{"compound": "La3PbC", "space_group": "Pm-3m", "method": "r²SCAN", "average Bader charge of La [e]": 1.33, "average Bader charge of Pb [e]": -1.97, "average Bader charge of C [e]": -2.04}
{"compound": "Ga4LuTi2", "space_group": "I4/mmm", "method": "r²SCAN", "average Bader charge of Lu [e]": 1.54, "average Bader charge of Ti [e]": 1.05, "average Bader charge of Ga [e]": -0.91}
{"compound": "GeP2Pd7", "space_group": "I4/mmm", "method": "r²SCAN", "average Bader charge of Pd [e]": -0.06, "average Bader charge of Ge [e]": 0.40, "average Bader charge of P [e]": 0.02}
{"compound": "CaCu2S2", "space_group": "I41/amd", "method": "r²SCAN", "average Bader charge of Ca [e]": 1.54, "average Bader charge of Cu [e]": 0.39, "average Bader charge of S [e]": -1.15}
{"compound": "Al2IrRh", "space_group": "Fm-3m", "method": "r²SCAN", "average Bader charge of Rh [e]": -1.65, "average Bader charge of Ir [e]": -2.77, "average Bader charge of Al [e]": 2.21}
{"compound": "Au2SnZn2", "space_group": "I4/mmm", "method": "r²SCAN", "average Bader charge of Au [e]": -0.78, "average Bader charge of Zn [e]": 0.46, "average Bader charge of Sn [e]": 0.65}
{"compound": "Co4Mn5Ru", "space_group": "P4/mmm", "method": "r²SCAN", "average Bader charge of Mn [e]": 0.51, "average Bader charge of Co [e]": -0.47, "average Bader charge of Ru [e]": -0.65}
{"compound": "C3Cr4Ni3Zr2", "space_group": "C2/c", "method": "r²SCAN", "average Bader charge of Zr [e]": 1.77, "average Bader charge of Cr [e]": 0.95, "average Bader charge of Ni [e]": -0.78, "average Bader charge of C [e]": -1.67}
{"compound": "Co2Ga4La3", "space_group": "C2/m", "method": "r²SCAN", "average Bader charge of La [e]": 1.30, "average Bader charge of Co [e]": -0.52, "average Bader charge of Ga [e]": -0.72}
{"compound": "Ca2NiRuSn4", "space_group": "Amm2", "method": "r²SCAN", "average Bader charge of Ca [e]": 1.36, "average Bader charge of Ni [e]": -0.70, "average Bader charge of Ru [e]": -1.07, "average Bader charge of Sn [e]": -0.24}
{"compound": "BrI2RbSn", "space_group": "P2_1/m", "method": "r2SCAN+rVV10", "average Bader charge of Rb [e]": 0.84, "average Bader charge of Sn [e]": 1.00, "average Bader charge of I [e]": -0.60, "average Bader charge of Br [e]": -0.65}
{"compound": "Pd6Au5In", "space_group": "Immm", "method": "r²SCAN", "average Bader charge of Pd [e]": -0.02, "average Bader charge of Au [e]": -0.15, "average Bader charge of In [e]": 0.91}
{"compound": "Co5MoTi4", "space_group": "P4/mmm", "method": "r²SCAN", "average Bader charge of Ti [e]": 1.33, "average Bader charge of Mo [e]": 0.28, "average Bader charge of Co [e]": -1.12}
{"compound": "La2Pd4Sb3Zn", "space_group": "P-4m2", "method": "r²SCAN", "average Bader charge of La [e]": 1.60, "average Bader charge of Pd [e]": -0.74, "average Bader charge of Zn [e]": 0.22, "average Bader charge of Sb [e]": -0.15}
{"compound": "Al3GaSc3", "space_group": "Imm2", "method": "r²SCAN", "average Bader charge of Sc [e]": 1.30, "average Bader charge of Ga [e]": -1.92, "average Bader charge of Al [e]": -0.66}
{"compound": "AgMnIO6", "space_group": "P312", "method": "r²SCAN", "average Bader charge of Ag [e]": 0.86, "average Bader charge of Mn [e]": 1.97, "average Bader charge of I [e]": 3.53, "average Bader charge of O [e]": -1.06}